Computed values

SiO2(101) (α-cristobalite, 4.9 single silanols/nm²), band of the antisymmetric Si-C stretch of CH3 bonded to Si (mixed with the motion of the slab's own bonds; rock of CH3 bonded to Si; 2 modes per cell) at the reacting site before the step O-SiMe3* + SiCl4 → O-SiCl3* + SiMe3Cl (earlier: SiMe3(NMe2) binds at O-H and loses NMe2 as HNMe2), cell covering 1.6 square nanometres by HSE06-D3(BJ) => avg. bond length (stretching bonds) 1.860 Å
otherwise hydrogen-terminated Si(110) surface, band of the Si-C stretch of CH3 bonded to Si (one mode per cell) at the reacting site after the step Ga(CH3)3(g) → Ga(CH3)2* + CH3* (at two bonded surface atoms (bare Si and bare Si)), cell covering 1.3 square nanometres by PBEsol (remark: the product may have lower forms) => avg. bond length (stretching bonds) 1.893 Å
(0001) face of beta-Si3N4 carrying 6.0 NH2 sites and 6.0 NH sites per nm², band of the N-C stretch of CH2 bonded to C and N (mixed with the N-C stretch of CH3 bonded to N; the higher in wavenumber of 2 such; one mode per cell) at the reacting site before the step N-Hf(NH2)(NEtMe)2* + NH3 → N-Hf(NH2)2(NEtMe)* + HNEtMe (earlier: Hf(NEtMe)4 binds at N-H and loses NEtMe as HNEtMe, then NH3 replaces the grafted group's NEtMe with NH2, releasing HNEtMe), cell covering 1.5 square nanometres by PBEsol => avg. bond length (stretching bonds) 1.450 Å
amorphous InGaZnO4 surface model (OH coverage = 6.9 nm⁻²), band of the symmetric C-H stretch of CH3 bonded to C (3 modes per cell) at the reacting site after the step O-H* + Si(OEt)4 → O-Si(OEt)3* + EtOH, cell covering 1.2 square nanometres by r²SCAN+rVV10 (remark: one small patch, and a learned potential made the glass; the product may have lower forms) => avg. bond length (stretching bonds) 1.094 Å, interatomic force constant along the bond axis, from the Cartesian Hessian 29.6 eV/Å²
pristine Ru(0001) slab, band of the antisymmetric C-H stretch of CH3 bonded to Si (2 modes per cell) at the reacting site before the step SiMe3* → SiMe2* + Me* (earlier: SiMe3(NMe2) dissociates at its bond to NMe2), cell covering 1.0 square nanometres by r²SCAN+rVV10 => avg. bond length (stretching bonds) 1.094 Å, interatomic force constant along the bond axis, from the Cartesian Hessian 30.2 eV/Å²